DFT-HSE06 predicts that AlRhO<sub>3</sub> (space group P6<sub>3</sub>/mmc, #194) (temperature: 300) has a component of the lattice thermal conductivity tensor along c at 300 K (DFT-HSE06, BTE) of 39.19 W m-1 K-1.